Calculated properties

Calculations on silicon replacing carbon (site 2 of 2) in TiMoC2 (No. 160) (doped with 7.14% silicon) with hybrid DFT (HSE06) yield an electronic DOS in a window of about ±0.4 eV centered on the Fermi energy of 0.074 states/eV per atom.
Calculations on a (11-20)-oriented surface of ScPtSn (No. 186) (t_film = 9.0 Å) with r²SCAN+SOC yield a calculated VBM–CBM gap of 0.00 eV.
Calculations on the (110) surface of Li2CaI4 (C2/m) (8.6 Å film) with LAK (remark: doubtful: it includes the strain energy of another functional's geometry) yield a γ_surf of 0.23 J/m2.
With HSE06@PBE, we obtain for a sheet of SnO2 (No. 164) (2 monolayers) an electron affinity χ of 5.55 eV. As measured, SnO2 (P42/mnm) has an electron affinity of 4.8 eV.
Calculations on Te substituting for Se (site 3 of 3) in TiMo3S5Se3 (P3m1) (1 in 9) with HSE06+D3(BJ) yield an electronic DOS in a window of about ±0.4 eV centered on the Fermi energy of 0.071 states/eV per atom.
Calculations on HfTa5Mn6 (No. 65) with optPBE-vdW (remark: doubtful: it includes the strain energy of another functional's geometry) yield an enthalpy of formation of -0.27 eV per atom.
Calculations on a neutral sulfur-site vacancy in ZrSSe (No. 10) (24-atom supercell) with DSH (remark: doubtful) yield a cell spin magnetic moment of 0.500 μB and a highest spin moment of any atom of 0.101 μB.
Calculations on SnGe2C3Si2 (No. 1) with OFR2 yield an enthalpy of mixing ΔH_mix from the I-4 end members SnGe5Si2 and SnC5Si2 of 54.69 meV per atom.